DFT results

capacitor at V = 0 (film: wurtzite Ga0.67Sc0.33N (0001), both electrodes: NiSi2 (111) with Si termination), 8 cation planes thick, ordered alloy with zigzag chains of the rarer cation, fluorite-type NiSi2 strained to fit the film, abrupt single-domain model, planes counted from the interface that the polarization points away from
functional: r2SCAN+rVV10
remark: not checked against measurements
local cation–anion polar displacement normal to the interface at cation plane 1: 0.54 Å
local cation–anion polar displacement normal to the interface at cation plane 2: 0.57 Å
local cation–anion polar displacement normal to the interface at cation plane 3: 0.58 Å
local cation–anion polar displacement normal to the interface at cation plane 4: 0.58 Å
local cation–anion polar displacement normal to the interface at cation plane 5: 0.58 Å
local cation–anion polar displacement normal to the interface at cation plane 6: 0.58 Å

a shorted capacitor of wurtzite Al0.67Sc0.33N (0001) between Ti-ended TiN(111) electrodes, 8 cation planes thick, ordered alloy with zigzag chains of the rarer cation, rock-salt TiN strained to fit the film, abrupt single-domain model, with Ru in place of the metal of the electrode's first plane at its top interface, polarized toward the top interface, planes counted from the interface that the polarization points away from
functional: r2SCAN+rVV10
remark: not checked against measurements; the electrode is strained by up to 5.6%
local cation–anion polar displacement normal to the interface at cation plane 1: 0.63 Å
local cation–anion polar displacement normal to the interface at cation plane 2: 0.52 Å
local cation–anion polar displacement normal to the interface at cation plane 3: 0.53 Å
local cation–anion polar displacement normal to the interface at cation plane 4: 0.54 Å
local cation–anion polar displacement normal to the interface at cation plane 5: 0.53 Å
local cation–anion polar displacement normal to the interface at cation plane 6: 0.54 Å

shorted Hf0.5Zr0.5O2-based FeCAP (Pca21 phase, (111) orientation) with Rh(111) electrodes, 6 cation planes thick, ordered alloy, fcc Rh strained to fit the film, abrupt single-domain model, polarization counted from cubic fluorite, with 1/2 N added for each outermost cation at its top interface, polarized toward the top interface, planes counted from the interface that the polarization points away from
functional: r2SCAN+rVV10
remark: not checked against measurements
local cation–anion polar displacement normal to the interface at cation plane 1: 0.15 Å
local cation–anion polar displacement normal to the interface at cation plane 2: 0.19 Å
local cation–anion polar displacement normal to the interface at cation plane 3: 0.19 Å
local cation–anion polar displacement normal to the interface at cation plane 4: 0.18 Å
local cation–anion polar displacement normal to the interface at cation plane 5: 0.19 Å
local cation–anion polar displacement normal to the interface at cation plane 6: 0.23 Å

(111)-oriented polar orthorhombic Hf0.5Zr0.5O2 (space group Pca2_1) between short-circuited (0001)-oriented rhenium electrodes, 6 cation planes thick, ordered alloy, hcp Re strained to fit the film, abrupt single-domain model, polarization counted from cubic fluorite, planes counted from the interface that the polarization points away from
functional: r2SCAN+rVV10
remark: not checked against measurements
local cation–anion polar displacement normal to the interface at cation plane 1: 0.16 Å
local cation–anion polar displacement normal to the interface at cation plane 2: 0.19 Å
local cation–anion polar displacement normal to the interface at cation plane 3: 0.18 Å
local cation–anion polar displacement normal to the interface at cation plane 4: 0.18 Å
local cation–anion polar displacement normal to the interface at cation plane 5: 0.17 Å
local cation–anion polar displacement normal to the interface at cation plane 6: 0.24 Å

wurtzite Al0.67Sc0.33N(0001) film sandwiched between two Pt(111) electrodes under short-circuit boundary conditions, 8 cation planes thick, ordered alloy with zigzag chains of the rarer cation, fcc Pt strained to fit the film, abrupt single-domain model, polarized from bottom to top, with one N vacancy in the outermost layer at the top interface, one per 55 Å², neutral cell, planes counted from the interface that the polarization points away from
functional: r2SCAN+rVV10
remark: not checked against measurements
local cation–anion polar displacement normal to the interface at cation plane 1: 0.41 Å
local cation–anion polar displacement normal to the interface at cation plane 2: 0.48 Å
local cation–anion polar displacement normal to the interface at cation plane 3: 0.48 Å
local cation–anion polar displacement normal to the interface at cation plane 4: 0.48 Å
local cation–anion polar displacement normal to the interface at cation plane 5: 0.47 Å
local cation–anion polar displacement normal to the interface at cation plane 6: 0.47 Å